Simulation summary

GaP, Mg–Mg defect pair (MgGa–MgGa), charge -1, spin 1/2, about C2v symmetry, nucleus: Ga with 4 P at 2.31 to 2.37 Å, 2.31 Å from the atom with the most spin, mean of 2 alike
functional: HSE06
remark: probably depends on the cell's size
net spin on the atom (in its Voronoi cell): -0.002 electrons
net s spin on the atom (in its PAW sphere): -0.003 electrons
net p spin on the atom (in its PAW sphere): -0.007 electrons
net d spin on the atom (in its PAW sphere): 0.009 electrons

ferroelectric orthorhombic HfO₂, Ti–H defect pair (Ti(Hf)–Hᵢ), charge 0, spin 1/2, about C1 symmetry, nucleus: Hf with 7 O at 2.03 to 2.23 Å, 3.89 Å from the atom with the most spin
functional: DD-PBE0 on HSE06 geometries
remark: the electron may be partly the host's own
net spin on the atom (in its Voronoi cell): 0.003 electrons

cubic O₃Y₂ [Ia3̄], Ca–Hf defect pair (CaY–HfY), charge +1, spin 1/2, on the Y site with 6 O at a mean 2.28 Å and the Y site with 6 O at a mean 2.28 Å, about C1 symmetry, nucleus: Hf with 6 O at 2.06 to 2.21 Å, part of the defect, 5.6 Å from the atom with the most spin
functional: HSE06
net spin on the atom (in its Voronoi cell): 0.000 electrons

rutile O₂Sn [P4₂/mnm], In–In defect pair (InSn–InSn), charge +1, spin 3/2, about C1 symmetry, nucleus: Sn with 6 O at 2.00 to 2.13 Å, 2.13 Å from the atom with the most spin
functional: r2SCAN on HSE06 geometries
remark: a lower, rearranged state exists; a state with opposed spins is lower; the ground state is unsure
net spin on the atom (in its Voronoi cell): -0.008 electrons

beta-CSi, Ag on the Si site (AgSi), 3C polytype, charge -1, spin 1, about C3v symmetry, nucleus: Si with 4 C at 1.84 to 1.90 Å, 1.84 Å from the atom with the most spin, mean of 6 alike
functional: r2SCAN on HSE06 geometries
net spin on the atom (in its Voronoi cell): 0.012 electrons

Si, Pt–S defect pair (PtSi–SSi), charge 0, spin 1, about C3v symmetry, nucleus: Si with 4 Si at 2.35 to 2.36 Å, 6.05 Å from the atom with the most spin, mean of 3 alike
functional: r2SCAN on HSE06 geometries
remark: the ground state is unsure; sensitive to the k-mesh
net spin on the atom (in its Voronoi cell): 0.014 electrons

beta-Si3N4 [P63/m], Tc on Si's site, charge +2, spin 1/2, about Cs symmetry, nucleus: Si with 4 N at 1.70 to 1.81 Å, 3.09 Å from the atom with the most spin, mean of 2 alike
functional: DD-PBE0 on HSE06 geometries
net spin on the atom (in its Voronoi cell): 0.008 electrons

alpha-quartz O₂Si, Os on the Si site (OsSi), charge -1, spin 3/2, about C2 symmetry, nucleus: Os with 4 O at 1.93 to 1.94 Å, part of the defect and with the most spin
functional: r2SCAN on HSE06 geometries
net spin on the atom (in its Voronoi cell): 2.202 electrons